When the (310) surface of Pb2HfZrO6 (Cm) is calculated with DFT (r2SCAN), the surface energy γ is 1.09 J/m^2.
When a (010)-oriented MgHg₂Te₃ surface (Cc, no. 9) is calculated with DFT (r2SCAN), the surface energy γ is 0.20 J/m^2.
We ran DFT (r2SCAN) on a (101̄)-oriented ScTi₅N₆ surface (C2/m, no. 12) and found that its surface energy γ is 1.48 J/m^2.
We ran r²SCAN+rVV10 on a (112̄1)-oriented SrPd₆Sn₄ surface (P6̄m2, no. 187) and found that its surface energy γ is 1.25 J/m^2.